DFT results

| formula | symmetry | case | method | calculated direct band gap [eV] |
|---|---|---|---|---|
| Rb2SnSrTe4 | I-42m, tetragonal | (001)-oriented surface, 11.9 Å thick film | HSE12s | 1.689 |